Calculated properties

AgCuCl₂ in #166
functional: DFT-PBE
remark: doubtful: the gap is so narrow that the bands may be crossed or inverted
calculated Eg: 0.0 eV